* hydroxylated wurtzite ZnO(0001), with 5.6 bridging OH per nm², Cl atom (bonded to Cl, and to O of the surface) of intact adsorbed Cl2, coverage 0.92 per nm²: r2SCAN ΔSCF on r2SCAN+rVV10 geometries (remark: not checked against measurements; the slab has an unscreened polarization field; partly dissociated, with a bond stretched by over 18%; at best metastable, as a reacted form is lower; a bond of the surface opens) initial-state part of the Cl 2p3/2 shift (relative to Cl bonded to Cl in gaseous Cl2) -1.38 eV
* bare Ge(100), with buckled dimers (p(2×2)), Cl atom (in Cl3Ti; bonded to Ti; Cl-Ti 2.17 Å) of the adsorbed product of the step TiCl4 → TiCl3* + Cl*, coverage 0.78 per nm²: r2SCAN ΔSCF on r2SCAN+rVV10 geometries (remark: not checked against measurements; the product may have lower forms) initial-state part of the Cl 2p3/2 shift (relative to Cl bonded to Ti in gaseous TiCl4) -0.50 eV
* (0001) face of hexagonal-phase La2O3 after hydroxylation, with OH at an areal density of 10.0 nm⁻², Cl atom (in Cl3Zr; bonded to Zr) of the adsorbed product of the step O-H* + ZrCl4 → O-ZrCl3* + HCl, adsorbed at a surface density of 0.83 × 10¹⁴ per cm²: r2SCAN ΔSCF on r2SCAN+rVV10 geometries (remark: not checked against measurements; one of several forms of this termination; the surface is metastable, as it has a lower form; the product may have lower forms) initial-state part of the Cl 2p3/2 shift (relative to Cl bonded to Zr in gaseous ZrCl4) -3.18 eV